r2SCAN run on Na2CdGeO4 [No. 82] finished: lowest optical phonon at the zone centre (negative if imaginary) = 126.6 cm⁻¹
TM run on Ba2SiSe4 [P21/m] finished: computed widest gap near the Fermi level = 2.511 eV, computed gap between filled and empty levels = 2.511 eV
r2SCAN run on SnSi3C2Ge2 [No. 156] finished: lattice constant a = 3.611 Å, lattice constant c = 12.05 Å
PET-MAD-S 1.6 (machine-learned potential) run on Ga4Al3InAs6Sb2 [Cm] finished: longitudinal speed of sound in a polycrystal = 4.696 km/s, transverse speed of sound in a polycrystal = 2.679 km/s, elastic Debye temperature = 303.1 K
r2SCAN run on Al2GeO5 [No. 63] finished: density = 4.350 g/cm³, mean distance to the nearest neighbour = 1.828 Å, lattice constant a = 3.582 Å, lattice constant b = 9.337 Å, lattice constant c = 9.432 Å, mean distance from Al to its 6 nearest neighbours = 1.921 Å
PBEsol run on Rh [No. 225], neutral interstitial rhodium, 27-atom cell, chemical potentials of the pure elements finished: formation energy = 8.4 eV
HSE06+D3(BJ) run on Zr2NbTe6 [C2/m] finished: computed band gap = 0.0 eV
PET-MAD-S 1.6 (machine-learned potential) run on Ba2MgS2I2 [I4/mmm], (100) surface, 9.9 Å film finished: surface energy = 0.5 J/m²
evGW0@r2SCAN run on CoAlCl6 [No. 5] finished: computed band gap = 4.1 eV
HSE06+D3(BJ) run on W2TiMoS8 [P3m1], neutral H interstitial, 48-atom cell finished: density of states within about 0.4 eV of the Fermi level = 0.098 states/eV per atom
HSE06 run on BaSrCdAs2 [Cmc21], (100) surface, 6.7 Å film finished: computed smallest direct gap = 0.993 eV
r2SCAN+rVV10 run on ordered Sn0.5Ge0.5Te [No. 160], atomically thin sheet, 1-layer-thick film (remark: doubtful) finished: electron affinity = 4.4 eV
r2SCAN run on Y2ZrZn3(10-10) surface [No. 164], 12.6 Å thick film finished: mean distance to the nearest neighbour = 2.912 Å, distance between the film's outermost nuclei = 11.28 Å, shortest distance between two atoms = 2.810 Å
PET-OMat-S (machine-learned potential) run on Ca2Au2PSb [P3m1] finished: shear modulus (Hill average) = 25.35 GPa, Young's modulus (Hill average) = 65.79 GPa, elastic constant C11 = 121.2 GPa, elastic constant C12 = 65.57 GPa, elastic constant C13 = 27.96 GPa, elastic constant C33 = 57.04 GPa
r2SCAN run on CoAg2Al2(11-20) surface [No. 160], 4.2 Å thick film finished: work function = 4.5 eV
r2SCAN run on wurtzite InSb, tellurium-on-indium substitution, Te doping level: 5.56% finished: lattice constant a = 4.651 Å, lattice constant c = 7.634 Å, mean distance from the doped site to its 4 nearest neighbours = 3.054 Å, change in volume per atom = 1.521 %
optPBE-vdW run on Ti5AuIn4 [No. 123] finished: density of states within about 0.4 eV of the Fermi level = 0.946 states/eV per atom
vdW-DF3-opt1 run on Ba2Si(001) surface [No. 62], 5.0 Å thick film finished: work function = 2.2 eV
PBEsol run on Ba2As(110) surface [No. 225], 16.4 Å thick film finished: density of states within about 0.2 eV of the Fermi level = 0.882 states/eV per atom
HSE06 run on ordered Mg0.75Zn0.25O [No. 44], neutral magnesium-on-zinc antisite defect, 32 atoms per supercell finished: mean outward shift of the defect site's first shell of neighbours = -0.022 Å, largest shift of a host atom = 0.042 Å
PBEsol run on LaSc2Zn [No. 123], neutral lanthanum monovacancy, 32-atom cell, chemical potentials of the pure elements finished: formation energy = 1.9 eV
PBEsol+DMFT run on PdGaO2 [No. 194], neutral gallium monovacancy, 32 atoms per supercell finished: largest lasting moment of a d shell in the paramagnet = 0.109 μB, largest instantaneous moment of a d shell = 0.925 μB
PBEsol run on SnTeS4, neutral tellurium monovacancy in a sheet, 36-atom cell, chemical potentials of the pure elements finished: formation energy = 3.5 eV
vdW-DF2 run on Y3Fe2B2N3(100) surface [No. 139], 6.8 Å thick film (remark: doubtful: it includes the strain energy of another functional's geometry) finished: surface energy = 2.0 J/m²